Computed values

Formula, Space group, Theory, Density of states within about 0.2 eV of the Fermi level [states/eV per atom], Shear modulus (Hill average) [GPa], Young's modulus (Hill average) [GPa], Elastic constant C11 [GPa], Elastic constant C12 [GPa], Elastic constant C13 [GPa]
Mn3Si4, I4/mmm, DFT-PBEsol, 0.625, 109.0, 282.5, 376.7, 171.7, 139.7